Computed values

formula  space group  theory  remark  energy relative to the composition-weighted average of BaCaF$_{4}$ and SrCaF$_{4}$ in their R$\bar{3}$m forms [meV/atom]
BaSrCa2F8  P2/m  HSE06 hybrid DFT  doubtful: it includes the strain energy of another functional's geometry  5.987